Simulation summary

Formula  Case  Theory  Remark  Result
non-crystalline In-Zn oxide of metal composition In:Zn = 1:3  O atom (neighbours Zn at 1.89 Å (which has 3 O), Zn at 2.07 Å (4 O), In at 2.17 Å (6 O), In at 2.26 Å (5 O); 2.56 Å from the defect) at an O vacancy (charge +2; the missing O was bonded to 1 In and 3 Zn; nearest metals Zn at 2.2 Å, Zn at 2.2 Å, In at 2.6 Å, Zn at 2.6 Å and Zn at 3.5 Å)  LAK with a full core hole on r2SCAN geometries  such values missed their lab check; a learned potential made the glass  shift of the onset of the O K-edge absorption (relative to the same atom without the defect) -0.08 eV; shift of the centroid of the O K-edge absorption (relative to the same atom without the defect) 0.21 eV
amorphous mixed oxide of indium, gallium and zinc in the atomic proportions 1:3:2  O atom (of a hydroxyl; neighbours Zn at 2.03 Å (which has 4 O), In at 2.22 Å (5 O), Ga at 2.27 Å (5 O); H at 0.975 Å; 0.98 Å from the defect) at interstitial H (charge +1; as a hydroxyl; nearest metals Zn at 2.2 Å, Zn at 2.4 Å, In at 2.6 Å, Zn at 2.6 Å and Ga at 2.9 Å)  r2SCAN with a full core hole  such values missed their lab check; a learned potential made the glass  shift of the onset of the O K-edge absorption (relative to the same atom without the defect) 1.28 eV; shift of the centroid of the O K-edge absorption (relative to the same atom without the defect) 0.59 eV
amorphous mixed oxide of indium, gallium and zinc in the atomic proportions 1:4:1  O atom (neighbours Ga at 1.91 Å (which has 5 O), Zn at 2.12 Å (4 O), In at 2.12 Å (5 O), In at 2.37 Å (6 O); 2.41 Å from the defect) at an O vacancy (charge +2; the missing O was bonded to 2 Ga and 1 Zn; nearest metals Ga at 1.9 Å, Zn at 2.1 Å, Ga at 2.6 Å, Ga at 3.4 Å and Ga at 3.4 Å)  r2SCAN with half a core hole  such values missed their lab check; a learned potential made the glass; includes a lasting rearrangement of the glass  shift of the onset of the O K-edge absorption (relative to the same atom without the defect) 0.28 eV; shift of the centroid of the O K-edge absorption (relative to the same atom without the defect) -0.04 eV
non-crystalline Ga-Zn oxide of metal composition Ga:Zn = 2:1  O atom (of a hydroxyl; neighbours Zn at 1.91 Å (which has 4 O), Ga at 2.03 Å (5 O); H at 0.974 Å; 0.97 Å from the defect) at interstitial H (charge +1; as a hydroxyl; nearest metals Zn at 2.4 Å, Zn at 2.5 Å, Ga at 2.6 Å, Zn at 2.7 Å and Ga at 3.0 Å)  LAK with a full core hole on r2SCAN geometries  such values missed their lab check; a learned potential made the glass; includes a lasting rearrangement of the glass  shift of the onset of the O K-edge absorption (relative to the same atom without the defect) 1.36 eV; shift of the centroid of the O K-edge absorption (relative to the same atom without the defect) 0.58 eV
InGaZnO4 quenched into the amorphous state at 3 K ps⁻¹  O atom (of those within 4 Å) whose 1s level changes most at an O vacancy (charge 0)  r2SCAN with half a core hole  such values missed their lab check; a learned potential made the glass; some sites may ionize in a larger cell; some sites include a lasting rearrangement of the glass  shift of the onset of the O K-edge absorption (relative to the same atom without the defect, mean over the 5 sites where it's bonded to 1 In and 2 Ga) -0.45 eV; shift of the onset of the O K-edge absorption (relative to the same atom without the defect, mean over the 6 sites where it's bonded to 1 In, 1 Ga and 1 Zn) -0.61 eV; shift of the centroid of the O K-edge absorption (relative to the same atom without the defect, mean over 31 sites) -0.13 eV; shift of the centroid of the O K-edge absorption (relative to the same atom without the defect, lowest of 31 sites) -0.64 eV; shift of the centroid of the O K-edge absorption (relative to the same atom without the defect, highest of 31 sites) 0.33 eV
non-crystalline Ga-Zn oxide of metal composition Ga:Zn = 1:2  O atom (of a hydroxyl; neighbours Ga at 1.89 Å (which has 4 O), Zn at 2.03 Å (4 O); H at 0.999 Å; 1.0 Å from the defect) at interstitial H (charge +1; as a hydroxyl; nearest metals Ga at 2.4 Å, Zn at 2.4 Å, Zn at 2.5 Å, Zn at 2.9 Å and Zn at 3.0 Å)  LAK with a full core hole on r2SCAN geometries  such values missed their lab check; a learned potential made the glass; includes a lasting rearrangement of the glass  shift of the onset of the O K-edge absorption (relative to the same atom without the defect) 1.28 eV; shift of the centroid of the O K-edge absorption (relative to the same atom without the defect) 1.24 eV
non-crystalline Ga-Zn oxide of metal composition Ga:Zn = 5:1  O atom (of a hydroxyl; neighbours Zn at 1.98 Å (which has 5 O), Ga at 2.11 Å (5 O), Ga at 2.18 Å (5 O); H at 0.969 Å; 0.97 Å from the defect) at interstitial H (charge +1; as a hydroxyl; nearest metals Ga at 2.4 Å, Zn at 2.4 Å, Ga at 2.6 Å, Ga at 3.1 Å and Ga at 3.2 Å)  LAK with a full core hole on r2SCAN geometries  such values missed their lab check; a learned potential made the glass  shift of the onset of the O K-edge absorption (relative to the same atom without the defect) 1.61 eV; shift of the centroid of the O K-edge absorption (relative to the same atom without the defect) 0.37 eV
amorphous Ga-Zn oxide (Ga:Zn = 1:1)  O atom (neighbours Zn at 1.82 Å (which has 3 O), Zn at 1.86 Å (4 O), Zn at 1.97 Å (4 O); 3.28 Å from the defect) at an O vacancy (charge 0; the missing O was bonded to 2 Ga and 2 Zn; nearest metals Ga at 1.4 Å, Ga at 1.6 Å, Zn at 2.3 Å, Zn at 2.8 Å and Zn at 2.9 Å)  r2SCAN with half a core hole  such values missed their lab check; a learned potential made the glass  shift of the onset of the O K-edge absorption (relative to the same atom without the defect) -0.58 eV; shift of the centroid of the O K-edge absorption (relative to the same atom without the defect) 0.08 eV
non-crystalline In-Ga oxide of metal composition In:Ga = 1:5  O atom (neighbours Ga at 1.86 Å (which has 5 O), Ga at 1.87 Å (4 O), Ga at 1.90 Å (5 O); 3.82 Å from the defect) at an O vacancy (charge 0; the missing O was bonded to 3 Ga; nearest metals Ga at 1.5 Å, Ga at 1.8 Å, Ga at 2.1 Å, Ga at 3.2 Å and Ga at 3.5 Å)  r2SCAN with a full core hole  such values missed their lab check; a learned potential made the glass  shift of the onset of the O K-edge absorption (relative to the same atom without the defect) 0.46 eV; shift of the centroid of the O K-edge absorption (relative to the same atom without the defect) -0.21 eV
non-crystalline In-Zn oxide of metal composition In:Zn = 1:1  O atom (neighbours Zn at 1.95 Å (which has 4 O), In at 2.07 Å (5 O), In at 2.13 Å (5 O); 3.56 Å from the defect) at an O vacancy (charge 0; the missing O was bonded to 1 In and 3 Zn; nearest metals In at 1.5 Å, Zn at 1.9 Å, Zn at 2.2 Å, Zn at 2.9 Å and Zn at 3.3 Å)  r2SCAN with half a core hole  such values missed their lab check; a learned potential made the glass  shift of the onset of the O K-edge absorption (relative to the same atom without the defect) -0.50 eV; shift of the centroid of the O K-edge absorption (relative to the same atom without the defect) -0.15 eV
non-crystalline In-Ga oxide of metal composition In:Ga = 2:1  O atom (of a hydroxyl; neighbours In at 2.11 Å (which has 5 O), In at 2.25 Å (5 O), In at 2.31 Å (6 O); H at 0.989 Å; 0.99 Å from the defect) at interstitial H (charge +1; as a hydroxyl; nearest metals In at 2.5 Å, In at 2.6 Å, Ga at 2.6 Å, In at 2.6 Å and In at 2.7 Å)  LAK with a full core hole on r2SCAN geometries  such values missed their lab check; a learned potential made the glass  shift of the onset of the O K-edge absorption (relative to the same atom without the defect) 2.32 eV; shift of the centroid of the O K-edge absorption (relative to the same atom without the defect) 0.81 eV
non-crystalline In-Zn oxide of metal composition In:Zn = 2:1  O atom (of a hydroxyl; neighbours Zn at 2.04 Å (which has 4 O), In at 2.21 Å (6 O), In at 2.27 Å (5 O); H at 0.981 Å; 0.98 Å from the defect) at interstitial H (charge +1; as a hydroxyl; nearest metals Zn at 2.4 Å, Zn at 2.5 Å, In at 2.6 Å, In at 2.7 Å and In at 2.9 Å)  r2SCAN with a full core hole  such values missed their lab check; a learned potential made the glass  shift of the onset of the O K-edge absorption (relative to the same atom without the defect) 2.32 eV; shift of the centroid of the O K-edge absorption (relative to the same atom without the defect) 0.97 eV
amorphous mixed oxide of indium, gallium and zinc in the atomic proportions 4:1:1  O atom (of a hydroxyl; neighbours In at 2.28 Å (which has 6 O), In at 2.41 Å (6 O), In at 2.48 Å (6 O); H at 0.965 Å; 0.97 Å from the defect) at interstitial H (charge +1; as a hydroxyl; nearest metals In at 2.7 Å, Zn at 2.7 Å, Zn at 2.8 Å, In at 2.8 Å and In at 2.9 Å)  LAK with a full core hole on r2SCAN geometries  such values missed their lab check; a learned potential made the glass  shift of the onset of the O K-edge absorption (relative to the same atom without the defect) 1.64 eV; shift of the centroid of the O K-edge absorption (relative to the same atom without the defect) 1.01 eV
amorphous In-Ga-Zn oxide (In:Ga:Zn = 2:1:1)  O atom (neighbours Ga at 1.82 Å (which has 4 O), Zn at 2.08 Å (4 O), Zn at 2.09 Å (4 O), In at 2.26 Å (4 O); 2.1 Å from the defect) at an O vacancy (charge 0; the missing O was bonded to 1 In and 2 Ga; nearest metals In at 1.6 Å, Ga at 1.7 Å, Ga at 2.2 Å, Zn at 3.4 Å and Zn at 3.5 Å)  r2SCAN with half a core hole  such values missed their lab check; a learned potential made the glass  shift of the onset of the O K-edge absorption (relative to the same atom without the defect) -0.38 eV; shift of the centroid of the O K-edge absorption (relative to the same atom without the defect) -0.13 eV
amorphous mixed oxide of indium, gallium and zinc in the atomic proportions 3:1:2  O atom (of a hydroxyl; neighbours In at 2.08 Å (which has 6 O), In at 2.13 Å (6 O), Zn at 2.15 Å (5 O); H at 1.005 Å; 1.01 Å from the defect) at interstitial H (charge +1; as a hydroxyl; nearest metals In at 2.5 Å, Ga at 2.5 Å, In at 2.6 Å, In at 2.7 Å and Zn at 2.8 Å)  r2SCAN with a full core hole  such values missed their lab check; a learned potential made the glass  shift of the onset of the O K-edge absorption (relative to the same atom without the defect) 2.04 eV; shift of the centroid of the O K-edge absorption (relative to the same atom without the defect) 1.17 eV
amorphous mixed oxide of indium, gallium and zinc in the atomic proportions 3:2:1  O atom (neighbours Ga at 1.79 Å (which has 4 O), Zn at 1.99 Å (5 O), In at 2.17 Å (6 O); 3.92 Å from the defect) at an O vacancy (charge 0; the missing O was bonded to 2 In, 1 Ga and 1 Zn; nearest metals In at 1.7 Å, Ga at 1.8 Å, Zn at 2.2 Å, In at 2.4 Å and In at 3.4 Å)  LAK with a full core hole on r2SCAN geometries  such values missed their lab check; a learned potential made the glass  shift of the onset of the O K-edge absorption (relative to the same atom without the defect) -0.41 eV; shift of the centroid of the O K-edge absorption (relative to the same atom without the defect) 0.13 eV
amorphous In-Zn oxide (In:Zn = 5:1)  O atom (of a hydroxyl; neighbours In at 2.14 Å (which has 5 O), In at 2.22 Å (6 O), In at 2.33 Å (5 O); H at 1.001 Å; 1.0 Å from the defect) at interstitial H (charge +1; as a hydroxyl; nearest metals In at 2.5 Å, In at 2.6 Å, In at 2.7 Å, In at 2.9 Å and In at 3.0 Å)  r2SCAN with a full core hole  such values missed their lab check; a learned potential made the glass  shift of the onset of the O K-edge absorption (relative to the same atom without the defect) 2.01 eV; shift of the centroid of the O K-edge absorption (relative to the same atom without the defect) 1.13 eV
amorphous mixed oxide of indium, gallium and zinc in the atomic proportions 2:1:2  O atom (neighbours Ga at 1.89 Å (which has 4 O), Zn at 1.97 Å (4 O), Zn at 2.01 Å (4 O), In at 2.25 Å (6 O); 3.89 Å from the defect) at an O vacancy (charge +2; the missing O was bonded to 1 In, 1 Ga and 1 Zn; nearest metals Zn at 2.7 Å, Zn at 2.7 Å, Ga at 2.8 Å, In at 3.1 Å and Ga at 3.6 Å)  r2SCAN with half a core hole  such values missed their lab check; a learned potential made the glass; includes a lasting rearrangement of the glass  shift of the onset of the O K-edge absorption (relative to the same atom without the defect) 1.08 eV; shift of the centroid of the O K-edge absorption (relative to the same atom without the defect) 0.26 eV
non-crystalline In-Ga oxide of metal composition In:Ga = 1:2  O atom (of a hydroxyl; neighbours In at 2.22 Å (which has 6 O), In at 2.24 Å (7 O), In at 2.35 Å (6 O); H at 0.984 Å; 0.98 Å from the defect) at interstitial H (charge +1; as a hydroxyl; nearest metals Ga at 2.4 Å, In at 2.6 Å, In at 2.7 Å, In at 2.9 Å and Ga at 3.1 Å)  LAK with a full core hole on r2SCAN geometries  such values missed their lab check; a learned potential made the glass  shift of the onset of the O K-edge absorption (relative to the same atom without the defect) 1.80 eV; shift of the centroid of the O K-edge absorption (relative to the same atom without the defect) 0.93 eV
amorphous In-Ga-Zn oxide (In:Ga:Zn = 3:1:1)  O atom (of a hydroxyl; neighbours In at 2.18 Å (which has 6 O), In at 2.21 Å (6 O), In at 2.44 Å (6 O); H at 0.994 Å; 0.99 Å from the defect) at interstitial H (charge +1; as a hydroxyl; nearest metals Zn at 2.2 Å, In at 2.4 Å, In at 2.6 Å, Ga at 2.6 Å and In at 2.9 Å)  r2SCAN with a full core hole  such values missed their lab check; a learned potential made the glass  shift of the onset of the O K-edge absorption (relative to the same atom without the defect) 1.82 eV; shift of the centroid of the O K-edge absorption (relative to the same atom without the defect) 1.19 eV
non-crystalline In-Ga oxide of metal composition In:Ga = 3:1  O atom (of those within 4 Å) whose 1s level changes most at an O vacancy (charge 0)  LAK with a full core hole on r2SCAN geometries  such values missed their lab check; a learned potential made the glass; some sites may ionize in a larger cell; some sites aren't minima in HSE06; some sites include a lasting rearrangement of the glass  shift of the onset of the O K-edge absorption (relative to the same atom without the defect, mean over the 10 sites where it's bonded to 2 In and 1 Ga) -0.32 eV; shift of the onset of the O K-edge absorption (relative to the same atom without the defect, mean over the 3 sites where it's bonded to 2 In and 2 Ga) -0.54 eV; shift of the onset of the O K-edge absorption (relative to the same atom without the defect, mean over the 3 sites where it's bonded to 3 In and 1 Ga) -0.08 eV; shift of the onset of the O K-edge absorption (relative to the same atom without the defect, mean over the 5 sites where it's bonded to 4 In) -0.43 eV; shift of the onset of the O K-edge absorption (relative to the same atom without the defect, mean over the 3 sites where it's bonded to 1 In and 2 Ga) -0.13 eV
non-crystalline In-Zn oxide of metal composition In:Zn = 1:2  O atom (of a hydroxyl; neighbours Zn at 2.02 Å (which has 4 O), In at 2.16 Å (5 O), In at 2.34 Å (6 O); H at 1.010 Å; 1.01 Å from the defect) at interstitial H (charge +1; as a hydroxyl; nearest metals Zn at 2.4 Å, Zn at 2.6 Å, Zn at 2.6 Å, In at 2.7 Å and In at 2.8 Å)  r2SCAN with a full core hole  such values missed their lab check; a learned potential made the glass  shift of the onset of the O K-edge absorption (relative to the same atom without the defect) 1.51 eV; shift of the centroid of the O K-edge absorption (relative to the same atom without the defect) 1.08 eV
amorphous mixed oxide of indium, gallium and zinc in the atomic proportions 2:3:1  O atom (neighbours Ga at 1.90 Å (which has 5 O), In at 2.16 Å (5 O), In at 2.17 Å (6 O); 3.92 Å from the defect) at an O vacancy (charge 0; the missing O was bonded to 1 In and 2 Ga; nearest metals Ga at 1.4 Å, Ga at 1.7 Å, In at 2.3 Å, Ga at 3.5 Å and Zn at 3.6 Å)  r2SCAN with half a core hole  such values missed their lab check; a learned potential made the glass  shift of the onset of the O K-edge absorption (relative to the same atom without the defect) -0.60 eV; shift of the centroid of the O K-edge absorption (relative to the same atom without the defect) -0.15 eV
amorphous In-Zn oxide (In:Zn = 1:5)  O atom (of a hydroxyl; neighbours Zn at 2.04 Å (which has 4 O), Zn at 2.05 Å (4 O), In at 2.14 Å (5 O); H at 0.979 Å; 0.98 Å from the defect) at interstitial H (charge +1; as a hydroxyl; nearest metals In at 2.5 Å, Zn at 2.5 Å, Zn at 2.6 Å, Zn at 2.8 Å and Zn at 2.8 Å)  r2SCAN with a full core hole  such values missed their lab check; a learned potential made the glass; includes a lasting rearrangement of the glass  shift of the onset of the O K-edge absorption (relative to the same atom without the defect) 2.07 eV; shift of the centroid of the O K-edge absorption (relative to the same atom without the defect) 1.07 eV
amorphous mixed oxide of indium, gallium and zinc in the atomic proportions 4:2:3  O atom (neighbours Ga at 1.89 Å (which has 4 O), Zn at 1.97 Å (4 O), In at 2.13 Å (5 O), In at 2.21 Å (5 O); 2.91 Å from the defect) at an O vacancy (charge +2; the missing O was bonded to 1 In, 1 Ga and 2 Zn; nearest metals Zn at 2.1 Å, In at 2.5 Å, Ga at 2.6 Å, Zn at 2.7 Å and Zn at 3.5 Å)  LAK with a full core hole on r2SCAN geometries  such values missed their lab check; a learned potential made the glass; includes a lasting rearrangement of the glass  shift of the onset of the O K-edge absorption (relative to the same atom without the defect) 0.95 eV; shift of the centroid of the O K-edge absorption (relative to the same atom without the defect) 0.18 eV